Calculations on CaNi3Si2 in P6/mmm, #191 (+2% biaxial strain in the (10-10) plane, other dimensions held) with WC yield a density of states within about 0.2 eV of the Fermi level of 0.647 states/eV per atom.

Calculations on TaPt2Pd in Pmmn, #59 (+0.8% biaxial strain in the (001) plane) with vdW-DF-C09 yield a density of states within about 0.2 eV of the Fermi level of 0.445 states/eV per atom.

Calculations on B2 CoFe in Pm-3m with DFT-PBEsol yield a density of states within about 0.2 eV of the Fermi level of 0.826 states/eV per atom, a mean Fermi velocity of 3.617 10⁵ m/s, a spin polarisation near the Fermi level of -62.22 %, a largest spin moment on one atom of 2.714 μB, a magnetocrystalline anisotropy (positive for an easy axis) of 0.000 meV/atom and a magnetocrystalline anisotropy per volume (positive for an easy axis) of 0.000 MJ/m³. In experiments on it, the ordered moment is 2.9 μB (for Fe). In experiments on Fe0.5Co0.5 (alloy), the magnetic anisotropy constant is -0.0068 MJ/m³ (293 K, K1).

Calculations on Mn2NiAl3 in P4/mmm, #123 with PBEsol+SOC yield a density of states within about 0.2 eV of the Fermi level of 0.497 states/eV per atom, a largest spin moment on one atom of 2.118 μB and a largest orbital moment on one atom, in size of 0.031 μB.

Calculations on YPt2B2C in I4/mmm, #139 (-2% uniaxial strain along [001]) with HISS+SOC yield a density of states within about 0.2 eV of the Fermi level of 0.244 states/eV per atom.

Calculations on TaIr2 in Fd-3m, #227 with DFT-r2SCAN yield a density of states within about 0.2 eV of the Fermi level of 1.161 states/eV per atom, a shear modulus (Hill average) of 136.2 GPa, a Young's modulus (Hill average) of 357.7 GPa, an elastic constant C11 of 455.1 GPa, an elastic constant C12 of 250.9 GPa and an elastic constant C44 of 165.2 GPa.

With rMS-RPBEl, we obtain for Nb4W2PtCu in R-3m a density of states within about 0.2 eV of the Fermi level of 0.998 states/eV per atom.

Calculations on Al2GaP2As in I4mm, #107 with DFT-PBEsol yield a density of states within about 0.2 eV of the Fermi level of 0.422 states/eV per atom.